{"formula": "mono-H-terminated Si(100)-(2×1) (one H bonded to each dimer atom)", "case": "etch step (*Si)2(*SiH)Si(OH) + H2O(g) → (*Si)2Si(OH)2 + *SiH2 (H2O breaking the Si-Si dimer bond), 1.18 nm² cell", "xc": "transition-state theory on ωB97M-V//r2SCAN+rVV10 with a CCSD(T) cluster correction", "remark": "r2SCAN+rVV10 missed its lab check on barriers", "log10(rate/s⁻¹) per free site, from the gas at 1 Torr and 25 °C": -15.8, "log10(rate/s⁻¹) per free site, from the gas at 1 Torr and 250 °C": -8.0, "log10(rate/s⁻¹) per free site, from the gas at 1 Torr and 600 °C": -3.8, "log10 of the rate constant (s⁻¹) from the adsorbed state at 25 °C": -11.8, "log10 of the rate constant (s⁻¹) from the adsorbed state at 250 °C": -1.6, "log10 of the rate constant (s⁻¹) from the adsorbed state at 600 °C": 3.8}
{"formula": "single-silanol-terminated (101) surface of α-cristobalite SiO2 with a hydroxyl density of 4.9 nm⁻²", "case": "etch step (*O)3Si(SH) + H2O(g) → (*O)3Si(OH) + H2S(g) (H2O replacing SH), 1.63 nm² cell", "xc": "transition-state theory on HSE06-D3(BJ)//r2SCAN+rVV10 with a CCSD(T) cluster correction", "remark": "r2SCAN+rVV10 missed its lab check on barriers; a higher saddle may lie on the way", "log10(r/s⁻¹) for barrier crossing per vacant site from the gas at 1 Torr and 250 °C": -6.1, "log10(r/s⁻¹) for barrier crossing per vacant site from the gas at 1 Torr and 600 °C": -2.8, "log10 of the rate constant in s⁻¹ for reaction from the adsorbed state at 25 °C": -12.4, "log10 of the rate constant in s⁻¹ for reaction from the adsorbed state at 250 °C": -1.8, "log10 of the rate constant in s⁻¹ for reaction from the adsorbed state at 600 °C": 3.9}